{"formula": "Al₅P₃As₂", "sg": "Imm2, orthorhombic", "case": "(100) facet, d_slab = 7.9 Å", "xc": "RPBE", "theoretical energy band gap [eV]": 1.35}
{"formula": "B1 YN", "case": "(001) facet, d_slab = 22.1 Å", "xc": "HSE06@PBE", "theoretical energy band gap [eV]": 1.31, "experimental value": "bulk YN (Fm-3m): band gap = 1.5 eV"}
{"formula": "KAlF4", "sg": "I-4m2", "xc": "PBE", "theoretical energy band gap [eV]": 6.39}
{"formula": "Na₂PdAs₂", "sg": "Cmcm, orthorhombic", "case": "(100) facet, d_slab = 9.0 Å", "xc": "PBEsol", "theoretical energy band gap [eV]": 0.00}